Computed values

1. cubic KTaO3: vdW-DF-cx (remark: the highest polar mode's) TO phonon wavenumber at the Brillouin zone centre 532 cm⁻¹